Calculated properties

crystal; space group; case; method; remark; result
ordered Ge0.875Si0.125; Pm; neutral Ge-site vacancy (site 2 of 7), Si-rich limit, 32-atom supercell; LDA; doubtful: it includes the strain energy of another functional's geometry; formation energy 2.58 eV
Ti2WAgAl8 intermetallic; P4mm; Cd at the Al position (next to 8 Al and 4 W), substituted fraction x = 1/16; r2SCAN; doubtful: the cells may be in different spin or electronic states, so their differences needn't come from the stated change; density of states within about 0.4 eV of the Fermi level 0.516 states/eV per atom
Ta3Te2 (tantalum telluride); I4/mmm; -; rev-vdW-DF2; -; density of states within about 0.2 eV of the Fermi level 0.499 states/eV per atom
Sc3ZrO (scandium zirconium oxide); Cm; neutral Zr-site vacancy (12-fold site), 30-site supercell; r2SCAN+SOC; -; density of states within about 0.4 eV of the Fermi level 1.017 states/eV per atom
Co4PtNi intermetallic; P6/mmm; neutral Co-on-Pt antisite defect, 36-site supercell; r2SCAN; -; "density of states within about 0.4 eV of the Fermi level 0.741 states/eV per atom; spin polarisation near the Fermi level -67.98 %; net spin moment of the cell 55.87 μB; largest spin moment on one atom 2.103 μB"
Ni5InTe; P4/mmm; neutral Ni-on-Te antisite, 28-atom cell, from the pure elements; WC; doubtful: it includes the strain energy of another functional's geometry; formation energy 1.64 eV
In4NPAs2; P-42m; Si at the As position, substituted fraction x = 1/8; r2SCAN; -; density of states within about 0.4 eV of the Fermi level 0.187 states/eV per atom
TaNb2Mo3 intermetallic; Cmm2; (100)-oriented surface, slab thickness = 9.6 Å; r2SCAN; -; work function 3.70 eV
CuBiSeTe; -; neutral Se-on-Te antisite defect in a sheet, 32-site supercell; HSE06; -; ionization energy 5.38 eV
V4Mo2MnFe intermetallic; Pmm2; -; vdW-DF; doubtful: it includes the strain energy of another functional's geometry; energy of mixing from V2MoMn and V2MoFe in the Pmma structure 10.11 meV/atom
MnNi3S4 (manganese nickel sulfide); P-43m; Cr at the Mn position, substituted fraction x = 1/4; r2SCAN+rVV10; -; substitution energy -0.23 eV
HfCo2Al5; I4/mmm; Au substituting for Co, 1 in 8; HSE03; -; density of states within about 0.4 eV of the Fermi level 0.285 states/eV per atom
CaAuGa intermetallic; C2/m; -; HSEsol; -; density of states within about 0.2 eV of the Fermi level 0.364 states/eV per atom
RhAsS(110) slab; P2_13; slab thickness = 8.1 Å; LDA; doubtful; work function 4.82 eV
Tl2SiSe3; P-1; neutral Se-on-Tl antisite defect (8-fold site), 36-atom supercell, elemental reference states; r2SCAN; -; formation energy 2.08 eV
LaIr2GeP; Cmme; -; PBEsol; -; density of states within about 0.4 eV of the Fermi level 0.525 states/eV per atom